Simulation summary

Calculations on rhombohedral ytterbium(III) bromide (YbBr$_{3}$) (R$\bar{3}$) with r²SCAN+rVV10 yield a ΔH$_{f}$ of -1.87 eV per atom. As measured, it has a formation enthalpy of -775 kJ/mol (298 K). Calculations on orthorhombic GaH$_{2}$Cl$_{3}$ (Cmcm) with r²SCAN+rVV10 yield a ΔH$_{f}$ of -0.88 eV per atom. With r²SCAN+U, we obtain for InGeWO6 (P42nm) a ΔH$_{f}$ of -1.99 eV per atom. Calculations on monoclinic Sr$_{2}$La$_{14}$Cu$_{5}$Zn$_{3}$O$_{32}$ (Pm) with r²SCAN yield a ΔH$_{f}$ of -2.83 eV per atom. With r²SCAN+U+rVV10, we obtain for InTiSn2Cl8 (P-1) a ΔH$_{f}$ of -1.30 eV per atom. Calculations on rhombohedral Na$_{3}$CrNp$_{3}$S$_{8}$ (R$\bar{3}$m) with r²SCAN yield a ΔH$_{f}$ of -1.72 eV per atom. Calculations on tetragonal NiPd$_{4}$Ag (P4/mmm) with r²SCAN yield a ΔH$_{f}$ of -0.03 eV per atom. Calculations on tetragonal BaMgRuIn$_{2}$ (P4/mmm) with r²SCAN yield a ΔH$_{f}$ of -0.34 eV per atom. Calculations on MgCoRh2 (P4/mmm) with r²SCAN yield a ΔH$_{f}$ of -0.23 eV per atom. With r²SCAN, we obtain for FeRh4In3 (P4/mmm) a ΔH$_{f}$ of -0.44 eV per atom. Calculations on monoclinic C$_{5}$H$_{13}$ClN$_{2}$O$_{2}$S (P2$_{1}$/m) with r²SCAN+rVV10 yield a ΔH$_{f}$ of -0.37 eV per atom. Calculations on hexagonal Hf$_{3}$Ir$_{3}$GaGe$_{2}$ (P$\bar{6}$2m) with r²SCAN yield a ΔH$_{f}$ of -0.92 eV per atom.